{"compound": "WNb2Hf3N6", "space_group": "Cmmm, orthorhombic", "system": "P = 5 GPa", "method": "PET-MAD-S 1.6 (machine-learned potential)", "volume per atom [A^3/atom]": 10.9}